Simulation summary

| Compound | Symmetry | System | Method | Shortest C-N distance [Å] | Distance of C from the nearest ideal N site (a vacated one) [Å] |
|---|---|---|---|---|---|
| TiAlN2 | I41/amd | interstitial C, most stable site, C takes a site of N and pushes that atom out, C next to 1 N, host N displaced off the lattice sites | r²SCAN | 1.36 | 0.62 |